Simulation summary

formula & symmetry & theory & remark & top optical phonon [cm-1] \\
\hline
tetragonal PtScMg & No. 107 & HSE06 & without LO-TO splitting & 342 \\